Computed values

With rev-vdW-DF2, we obtain for C2H2* → CHC* + H* on Ir(100) (remark: this method missed its lab check) a reaction barrier measured from the adsorbed reactant of 0.94 eV and an energy of the activated complex relative to the reactant in the gas phase of -2.77 eV.
Calculations on the surface step (CH3)2NNH2* → N(CH3)2* + NH2* on Mo (110) precovered by 2.3 (EtCp) per nm² (simulation cell of 1.75 nm² in the surface plane) with r²SCAN+rVV10//rev-vdW-DF2 (remark: the same calculation in rev-vdW-DF2 missed its lab check on clean surfaces' barriers) yield a reaction barrier measured from the adsorbed reactant of 0.47 eV.